Within r²SCAN, Li2RhSi2 (space group I4/mmm) is found to have a volume of 14 Å³/atom.